Ga<sub>3</sub>InAs<sub>2</sub>Sb<sub>2</sub> on −1.2%-strained InAs (cation first) by HSE06 with PBE spin-orbit shift and PBE potential alignment (remark: positive if it keeps its carrier in the second material) → VBM offset -0.323 eV, conduction band edge offset 0.199 eV